Q: What does r2SCAN give for a Ga atom (bonded to 4 O; 2.58 Å from the defect) at an O vacancy (charge +2; the missing O was bonded to 1 Ga and 3 Zn; nearest metals Zn at 1.7 Å, Ga at 2.3 Å, Ga at 2.6 Å, Zn at 2.8 Å and Zn at 2.8 Å) in In-Ga-Zn oxide (amorphous, 1:3:6 metal atomic ratio) (remark: such values missed their lab check; a learned potential made the glass; includes a lasting rearrangement of the glass)?
A: The quadrupole coupling C_Q of ⁷¹Ga is 11.2 MHz and the field-gradient asymmetry η is 0.62.